Simulation summary

formula; space group; observed; theory; result
RbGeBr3; R3m; RbGeBr3 (perovskite): band gap 2.74 eV; r2SCAN; bandgap (r2SCAN, SOC not included) 0.96 eV
C5H8AgBrN2; C2/m; -; r²SCAN+rVV10; electron effective mass 2.40 m₀